Calculated properties

rhombohedral RbYSe2 (R3m, No. 160) | LDA (VWN) | theoretical smallest direct gap 2.351 eV
Ag2HgGeS2Te2 (C2) | LC-ωPBE | theoretical smallest direct gap 5.428 eV
rhombohedral ordered Ga0.75Al0.25P (R3m, No. 160), -2.4% uniaxial strain along [0001] | LDA | theoretical smallest direct gap 1.312 eV
trigonal TlGeSbCl6 (P312, No. 149) | DD-r²SCANH | theoretical smallest direct gap 4.192 eV
Au2InGaO4 (Pnnm) | B1WC (remark: doubtful) | theoretical smallest direct gap 1.009 eV
monoclinic Rb2ZrCl2Br4 (C2/m, No. 12), -2% uniaxial strain along [010] | GGA-PBEsol | theoretical smallest direct gap 2.799 eV
orthorhombic ordered CsAuSe1.5S0.5 (Amm2, No. 38) | M11 | theoretical smallest direct gap 6.180 eV
Ca3SiF2 (Cmcm) | PBE0 | theoretical smallest direct gap 2.273 eV | modulus of rigidity (Hill average) 27.68 GPa | isotropic Young's modulus in the Voigt–Reuss–Hill (VRH) scheme 69.24 GPa | ν_VRH 0.251 | isotropic aggregate VP 5.891 km/s | speed of sound (shear waves, polycrystal) 3.398 km/s
tetragonal AgAlSiSe4 (I-4, No. 82) | HSE | theoretical smallest direct gap 3.384 eV
cubic LiZrPdAl (F-43m, No. 216) | HSE | theoretical smallest direct gap 1.461 eV
rhombohedral Te2As2S (R-3m, No. 166), at 2 GPa | GW (G0W0 from HSE06) | theoretical smallest direct gap 0.710 eV
rhombohedral ordered Mg0.5Cd0.25Zn0.25O (R-3m, No. 166), at 5 GPa | HSE | theoretical smallest direct gap 3.569 eV